First-principles data

Q: What does r²SCAN give for Bi3 Eu1 (P4/mmm) ((001) plane strained biaxially by +1.5%)?
A: The volume is 31 Å³/atom.

Task: estimate the PET-OMAD-S (machine-learned potential) result for Ag1 Bi1 O2 (P4mm) (under an applied pressure of 4.5 GPa).
Answer: volume 14 Å³/atom

Task: estimate the r2SCAN+D3(BJ) result for B4 N3 P1 (R-3m).
Answer: lattice constant a 5.148 Å, lattice constant c 23.19 Å, density 2.176 g/cm³, mean distance to the nearest neighbour 1.509 Å, shortest distance from B to its first shell of neighbours 1.455 Å and longest distance from B to its first shell of neighbours 1.484 Å

Q: What does EAM (force field) give for Co2PtNi9 (P4/mmm)?
A: The bulk modulus is 190 GPa.

Task: estimate the PBE+D3(BJ) result for S2 Se8 Sn3 V2 (P3m1).
Answer: formation energy -0.5 eV/atom

Task: estimate the PBE+D3(BJ) result for Mo1 Re1 S3 Se1 (P3m1).
Answer: formation energy -0.6 eV/atom

Q: What does GGA-PBEsol give for PbTiO3 (Amm2)?
A: The formation energy is -2.4 eV/atom.
In the lab, PbTiO3 (macedonite, P4mm) shows a formation enthalpy of -1198.7 kJ/mol (298.15 K).

Q: What does GGA-PBEsol give for Li2 Nb1 O6 Ta1 (R-3) ((0001) plane strained biaxially by +4.5%)?
A: The lattice constant a is 5.399 Å, the lattice constant c is 13.31 Å, the density is 5.690 g/cm³, the mean distance to the nearest neighbour is 2.024 Å, the shortest distance from Nb to its first shell of neighbours is 1.994 Å and the longest distance from Nb to its first shell of neighbours is 1.994 Å.